Simulation summary

## orthorhombic Y3TaO7 [Cmcm], +6.75% shear strain between [001] and [100]
TASK results
computed direct band gap: 4.615 eV

## monoclinic BiAs7S12 [Pm]
rVV10 results
computed direct band gap: 0.942 eV